formula; symmetry; case; theory; remark; result
Gd- and F-doped o-ZrO₂ (Pca2₁), Gd on 12.5% of cation sites and F on 6.25% of anion sites; -; stress-free, one quasi-random Zr28Gd4O60F4 cell; r²SCAN+rVV10; not checked against measurements; "lattice parameter a 5.308 Å; lattice constant b 5.111 Å; unit-cell dimension along the c axis 5.150 Å"
amorphous InGaZnO4 (cooled at 270 K/ps); -; "Ga atom (bonded to 4 O; 3.96 Å from the defect) at an O vacancy (charge 0; the missing O was bonded to 1 In and 2 Zn; nearest metals Zn at 1.4 Å, In at 1.7 Å, Zn at 1.8 Å, In at 3.2 Å and Zn at 3.5 Å)"; LAK on r²SCAN geometries; "such values missed their lab check; a learned potential made the glass; the structure isn't a minimum in HSE06"; NQCC C_Q for Ga-71 20.0 MHz
reaction Ru(acac)2* + H* → Ru(acac)* + Hacac* on Al-terminated RuAl(100); -; Hacac: acetylacetone (enol), acac: acetylacetonate; harmonic transition-state theory on RPBE//rev-vdW-DF2; only an estimate, as no saddle converged; "log10 of the site-normalized forward rate constant in s⁻¹ at unit coverages, 200 °C -11.3; log10 of the site-normalized forward rate constant in s⁻¹ at unit coverages, 300 °C -7.0; log10 of the site-normalized forward rate constant in s⁻¹ at unit coverages, 400 °C -4.1; lg(k_rev/s⁻¹) at 300 °C, site-normalised, unit coverages -3.7"
SiBrI₂* → SiBrI* + I* on the Si-terminated (10-11) surface of hexagonal MoSi₂; -; -; RPBE//rev-vdW-DF2; "not checked against measurements; the surface itself rearranges"; reaction energy at infinite separation of the adsorbed species -0.81 eV
RhSi; P2₁3; vacancy on the Rh sublattice (V_Rh); RPBE + dilute-defect thermodynamics; not checked against measurements; E_f,eff (low T, stoichiometric composition) 1.00 eV
beta-Pd₃Mg; -; averaged over orientations, single crystal with fully diffuse surfaces; RPBE + a Boltzmann size-effect model; "not checked against measurements; its bulk resistivity comes from a calculation that missed its lab check"; "resistivity at 295 K for a film thickness of 5 nm 19.2 micro-ohm cm; resistivity at 295 K for a film thickness of 10 nm 14.6 micro-ohm cm; resistivity at 295 K for a film thickness of 20 nm 12.0 micro-ohm cm; resistivity at 295 K for a film thickness of 50 nm 10.4 micro-ohm cm"
Ti; P63/mmc; randomly placed P atoms on Ti sites, 6.2 per 100 lattice sites; LDA on PBEsol geometries; "many defects may have changed form on relaxing; a cell changed shape, which a film might not allow"; g(EF), electronic density of states per atom at the Fermi level 1.1 states/(eV atom)
H2O adsorbed on TiN(111), with a full layer of O in the places of the next N; -; coverage 1.08 per nm², intact; rev-vdW-DF2; an idealized termination; shortest bond from adsorbate O to surface Ti 2.34 Å
W; Im-3m; in tension along [221], other stresses relaxed; r2SCAN; -; strain energy at 30% tensile strain 849.7 meV/atom
amorphous In-Ga-Zn-O (In:Ga:Zn = 3:1:2); -; "O atom (bonded to 1 In and 2 Ga; to 1 In, 2 Ga and 1 Zn without the defect; 1.84 Å from the defect) at interstitial H (charge +1; as a hydroxyl; nearest metals Zn at 2.2 Å, Ga at 2.5 Å, Ga at 2.8 Å, Zn at 2.8 Å and In at 3.0 Å)"; LAK on r²SCAN geometries; "such values missed their lab check; a learned potential made the glass"; C_Q(¹⁷O) 4.11 MHz
the gas-phase protolysis Ir(acac)(cod) + HCl → Ir(cod)Cl + Hacac; -; Hacac: acetylacetone (enol), acac: acetylacetonate, cod: 1,5-cyclooctadiene; r²SCAN-D4//ωB97X-D3(BJ); the same calculation in ωB97M-V missed its lab check on transition metals' reaction enthalpies; ΔrH(298 K) 65.3 kJ/mol
Σ15 (5-12)[11-2] symmetric tilt grain boundary in diamond-cubic Ge; -; -; HSE06; "not checked against measurements; may depend on the cell's size"; work of separation of the interface 1.56 J m-2
fluorinated monoclinic HfO2(-111), with 18.3 F per nm²; -; reaction Hf* + 4 F* + 2 SiH4(g) → Hf vacancy + HfH2F2(g) + 2 SiH3F(g) at a top Hf atom (originally bonded to already come out onto the surface, 6.3 Å from its site, and has 6 F), in a rebuilt form of the surface, 1.31 nm² cell; ωB97M-V//r²SCAN+rVV10; "r2SCAN+rVV10 missed its lab check on which materials etch; the surface has many rebuilt forms, and lower ones may exist; the surface is metastable, as it has a lower form"; total reaction energy per atom removed 4.93 eV
HfN; Fm-3m; vacancy-mediated Mn diffusion, on N's site, paired with a vacancy of N; r2SCAN; "not checked against measurements; activation energies built on it missed their lab check"; "migration barrier in all three dimensions 2.46 eV; highest saddle-point energy for solute jumps, relative to the most stable solute–vacancy pair 1.87 eV"
reaction Ru(CH3C(CH2)C(CH2)CH2)* → Ru* + CH3C(CH2)C(CH2)CH2* on Ru/Si-terminated CsCl-type RuSi(110); -; -; RPBE//rev-vdW-DF2; "a much lower path may exist; DFT didn't follow the whole path"; activation barrier relative to the adsorbed reactant 2.95 eV
the aqueous cleavage of the Si-C bond of Si(OH)3-CH2SiH3 (a cluster model of SiC or SiCO) by HF2⁻; -; 2 further explicit waters, etchant at 1 mol/L, associative path; PBE0-D3(BJ)/SMD//B3LYP-D4; this method missed its lab check; "activation free energy at 25 °C (largest rise from the reactants or any earlier minimum) 145.5 kJ/mol; log10 k (Eyring, per bond, k in s⁻¹, 25 °C, 1 M etchant) -12.7"
polar o-ZrO₂ with 3.12% of the cations replaced by Sr and 1.56% of the O sites left vacant as compensation; -; stress-free, one quasi-random Zr31SrO63 cell, uniform polarization reversal with the polar and spacer layers swapping roles; LDA; "the same calculation in r2SCAN+rVV10 missed its lab check; real films switch at far lower fields"; "intrinsic coercive field from max. dE/dP along the path, forward switching 8.4 MV/cm; backward-switching intrinsic Ec, from the steepest gradient of the energy–polarization path 6.5 MV/cm"
TaN; P-6m2; free-standing 1.17 nm thick (11-20) film, 8 atomic layers; PBEsol on rescaled r²SCAN geometries; functionals differ widely on its moments; g(EF), electronic density of states per atom at the Fermi level 0.358 states/(eV atom)
non-polar orthorhombic (Pbcn) HfO2 with Zr on 25% of the cation sites, with the dopants filling adjacent cation planes in turn, normal to the polar phase's c axis; -; stress-free, Hf24Zr8O64 cell; LDA; not checked against measurements; total energy relative to the ferroelectric orthorhombic phase (Pca21) 133.7 meV per formula unit
Nb–O bond cleavage in NbO(OH)₂-ONbO(OH)₂ (a cluster model of Nb₂O₅) by HF together with H₃O⁺ in aqueous solution; -; 3 further explicit waters, etchant at 1 mol/L, its parts already together, a path on which the metal first binds the new group; PBE0-D3(BJ)/SMD//B3LYP-D4; "this method missed its lab check; the change with temperature is unreliable; the metal has fewer neighbors than in many solids, so may react far more easily than its film; the metal may hold too few waters; ωB97M-V's barriers on metals are below measured ones; forms with a further bridge, which can be much lower, were left out"; log10 of the Eyring rate constant per bond (s⁻¹) at 80 °C and 1 M preassociated etchant 8.6
a free-standing (111) film of 5 cation layers cut from polar orthorhombic (Pca21) HfO2; -; polar axis c, at -3% biaxial strain, bare, faces named by its polarization as cut; one-shot HSE06 on r²SCAN+rVV10 orbitals and geometries; "not checked against measurements; the film left that phase as it relaxed, and what it became depends on the search"; "slab excess energy over the equally strained bulk, divided by the combined area of both faces 1.094 J m-2; energy above the unstrained bulk P21/c phase 452.7 meV per cation"
clean gold (111) surface; -; ordered monolayer of the phosphonic acid C8H19O3P (R-PO(OH)2 → RPO3H* + ½ H2, R = octyl), 3.43 molecules per nm², 1 per cell; BEEF-vdW on rev-vdW-DF2 geometries; "not checked against measurements; without the herringbone reconstruction"; "energy of reaction per attached molecule starting from the unfunctionalised substrate and the gas (negative if downhill) -0.51 eV; substrate work function before coating 5.35 eV"
N-covered (13.8 atoms/nm²), Al/Sc-terminated Al₃Sc(111) surface with one C adatom added; -; 1.16 nm² cell; rev-vdW-DF2; "the surface itself rearranges; the layer rearranges into a higher form than its reference, and a lower one may exist; an adsorbed atom has sunk below the surface; an adsorbed state may be short-lived; the layer has a lower arrangement that the search missed; the layer is metastable"; "shortest C–Al bond length between adsorbate and surface 1.97 Å; shortest C–Sc bond length between adsorbate and surface 2.26 Å"
aqueous conversion of [Hf(C6H5O7)(OH)2(H2O)2]⁻ (capped octahedral, singlet, ligand bound by 1 alcohol O and 2 carboxyl O, protonated at carboxyl O) to [Hf(C6H6O7)(OH)3(H2O)]⁻ (octahedral, singlet, ligand bound by 1 alcohol O and 1 carboxyl O, protonated at carboxyl O ×2); -; "balanced by liquid water; ligand, in any protonation state: citrate"; r²SCAN-D4/SMD//B3LYP-D4 with no outer waters; not checked against measurements; standard Gibbs free energy change at 25 °C 5.3 kJ/mol
amorphous SiO₂ surface at a coverage of 4.1 OH per nm²; -; "C atom (in C2F3O2; bonded to 3 F and C) of the adsorbed product of the step OH* + CF3COOH → O2CCF3* + H2O, coverage 0.69 per nm²"; r²SCAN ΔSCF on r²SCAN+rVV10 geometries; "not checked against measurements; one small patch, and a learned potential made the glass; the surface is metastable, as it has a lower form; the product may have lower forms"; "C 1s binding energy shift relative to C bonded to 3 F and C in gas-phase CF₃COOH -0.64 eV; ΔBE_initial-state(C 1s) vs. C bonded to 3 F and C in CF₃COOH(g) 0.10 eV; core-hole screening contribution to the C 1s binding energy shift with respect to C bound to 3 F and another C in gaseous CF₃COOH -0.74 eV"
the aqueous oxidation of the Si-Si bond of Si(OH)3-SiH2OH (a cluster model of silicon) by HO2⁻; -; 3 further explicit waters, etchant at 1 mol/L, multistep oxidation; PBE0-D3(BJ)/SMD//B3LYP-D4; this method missed its lab check; "G_rel of the reactant complex (RC) at 25 °C, with the infinitely separated reactants set to zero -21.3 kJ/mol; relative Gibbs free energy of Int1 (bond unbroken, 25 °C, separated reactants = 0) -8.6 kJ/mol; Gibbs energy of the second transition state relative to the separated reactants (Si-O forms and Si-O breaks, 25 °C) 11.1 kJ/mol; ΔG(separated reactants → adduct Int2) at 25 °C -2.8 kJ/mol; Gibbs energy of the third transition state relative to the separated reactants (Si-O forms, Si-Si breaks, O-O breaks and H transfer, 25 °C) 8.4 kJ/mol; ΔGPC relative to isolated reactants (T = 25 °C) -583.2 kJ/mol"
indium gallium oxide (amorphous, 1 In per 1 Ga); -; O atom (bonded to 2 In and 1 Ga at 1.83 to 2.10 Å), defect-free, quenched sample 4; r²SCAN with semicore states; "such values missed their lab check; a learned potential made the glass"; C_Q(¹⁷O) 4.91 MHz
amorphous MgSiO₃ network; -; reaction Si-O + H2O → Si-OH + H-O of one molecule with one Si-O bond, mean over 3 typical bonds; r²SCAN on r²SCAN+rVV10 geometries; "the same calculation in r2SCAN+rVV10 missed its lab check on reaction energies; a learned potential made the glass; the search is unsure in glasses with a metal; at some sites the attacked bond doesn't fully break"; reaction energy relative to the gas-phase molecule and the pristine glass (negative = exothermic) 0.88 eV
ligand-exchange intermediate for WO₂Cl₂(g) + AlI₃(g) → WO₂ClI(g) + AlClI₂(g); -; singlet, with both the old and the new bonds; PW6B95-D3(BJ)//ωB97X-D3(BJ); not checked against measurements; 298 K enthalpy referenced to the isolated reactants -51.6 kJ/mol
carbon-doped oxide (SiCOH) with two CH3 for every three Si (amorphous Si₂₇C₁₈O₄₅H₅₄ model); -; reaction Si-O + H2O → Si-OH + H-O of one molecule with one Si-O bond, at one 1.61 Å bond picked as typical, with the attacked Si bonded to 4 O, and the leaving O to 2 Si at an angle of 145° to the bond, at the transition state; r²SCAN+rVV10; the glass is a bond-switching model; "partial-Hessian imaginary frequency (remaining host atoms fixed) 269 1/cm; Si(attacked)–O(leaving) distance 1.84 Å; separation between the Si under attack and the incoming molecule's O 1.84 Å; distance d(O–H) between the molecule's O and the H being transferred 1.39 Å; d(O_leaving–H_transferred) 1.07 Å"
O interstitial in amorphous In-Ga-Zn-O (In:Ga:Zn = 10:1:1); -; at a site where it rests at charge 0 as a peroxide ion, with O bonded to In at 2.23 Å, In at 2.25 Å, and O bonded to Zn at 1.97 Å, In at 2.26 Å, In at 2.41 Å, Fermi level at the conduction band minimum, against ½O2; HSE06; "a learned potential made the glass; not checked against measurements, and a related check on crystals missed; one site in one model"; "E^f (q = 0) 0.94 eV; E^f (q = -2) 0.18 eV"
surface decomposition of Ru(C₂H₅)* to Ru* + C₂H₅* over Ru(10-15); -; -; rev-vdW-DF2; this method missed its lab check; activation barrier relative to the adsorbed reactant 0.49 eV